Calculated properties

- ordered MgSe0.125Te0.875 (Pmm2): r2SCAN directional harmonic mean hole mass ⟨1/mh*⟩⁻¹ 0.480 m_e